DFT results

r²SCAN run on Ba3Al11 (Immm) finished: reflectance (450 nm) = 64 %, reflectance (550 nm) = 63 %, reflectance (633 nm) = 63 %, reflectance (650 nm) = 63 %
r2SCAN+rVV10 run on AuK3S13 (No. 13) finished: electrons per atom (filled shells, K 3p) = 6.0, band centre from the valence band top (filled shells, K 3p) = -13.23 eV, electrons per atom (filled shells, Au 5d) = 9.3, band centre from the valence band top (filled shells, Au 5d) = -4.71 eV, electrons per atom (filled shells, S 3p) = 4.3, band centre from the valence band top (filled shells, S 3p) = -3.48 eV
r²SCAN run on VCoCuGa (F-43m) finished: mean Bader basin volume (V) = 10.0 Å³, mean Bader basin volume (Co) = 13.3 Å³, mean Bader basin volume (Cu) = 12.1 Å³, mean Bader basin volume (Ga) = 12.8 Å³
r²SCAN run on Gd2S3-type O3Sc2 (No. 62) finished: hole mass (along a) = 1.3 m_e, hole mass (along c) = 1.6 m_e, hole mass (along b) = 2.2 m_e
r2SCAN+rVV10 run on Cs2FeMoS4 (No. 70) finished: net magnetic moment = 0.25 μB/atom
r²SCAN run on PtS3Y4 (No. 65) finished: interband ε2 (0.5 eV) = 47, interband ε2 (0.75 eV) = 33, interband ε2 (1 eV) = 21, interband ε2 (1.25 eV) = 13, interband ε2 (1.5 eV) = 8.4, interband ε2 (2 eV) = 6.8
r²SCAN run on Cu3GeBr2F6 (C2/m) finished: computed band gap = 0.00 eV
r²SCAN run on Ge2Os (No. 12) finished: elastic constant (C11) = 388 GPa, elastic constant (C12) = 91.9 GPa, elastic constant (C13) = 113 GPa, elastic constant (C22) = 294 GPa, elastic constant (C23) = 102 GPa, elastic constant (C33) = 346 GPa
r2SCAN+U run on Ag2Cl8NpPb (No. 2) finished: net magnetic moment = 0.25 μB/atom
r²SCAN run on Li2Ti2NiPdGa2 (P-4m2) finished: quadrupole coupling size (Ni) = 0.553 MHz, highest NQR line (Ni) = 0.276 MHz, field gradient Vzz (Ga) = -0.51 ×10²¹ V/m², field gradient's asymmetry (Ga) = 0.05, quadrupole coupling size (Ga) = 2.10 MHz, highest NQR line (Ga) = 1.05 MHz
r2SCAN+rVV10 run on ClCs2O2 (No. 12) finished: hole mass (at 14° from c) = 5.0 m_e, hole mass (at 14° from the normal to the bc plane) = 7.6 m_e, hole mass (along b) = 16 m_e
r²SCAN run on ordered LaMg0.5Zn0.5 (No. 123) finished: absorption of a small sphere in water (400 to 700 nm) = 20 μm²/μm³, absorption of a small sphere in water (700 to 1350 nm) = 4.8 μm²/μm³